Task: estimate the HSE result for F-decorated O vacancy near the interface of amorphous ZrO<sub>2</sub> on amorphous Al<sub>2</sub>O<sub>3</sub> (z = 0.1 Å into amorphous Al<sub>2</sub>O<sub>3</sub>, with z = 0 at interface 1) (remark: one site in one model; shallow levels aren't counted; the defect moves or rebonds away from this site; includes a wider rearrangement of the stack).
Answer: lowest-formation-energy charge state with the Fermi level at the valence band edge of amorphous ZrO<sub>2</sub> 3 e and most stable charge state when E<sub>F</sub> lies at the CBM of a-ZrO<sub>2</sub> -1 e

Task: estimate the HISS result for oxygen vacancy near the a-ZrO<sub>2</sub>/a-SiO<sub>2</sub> interface (a-ZrO<sub>2</sub> side, 4.0 Å from interface 2, site with 3 Zr nearest neighbors) (remark: one site in one model; shallow levels aren't counted; a nearby site is lower; a lower state of another sort isn't counted; a charge that is stable in HSE06 wasn't tried in r2SCAN; a lower structure may be missing).
Answer: lowest-formation-energy charge state with the Fermi level at the valence band edge of amorphous ZrO<sub>2</sub> 2 e and most stable charge state when E<sub>F</sub> lies at the CBM of a-ZrO<sub>2</sub> -1 e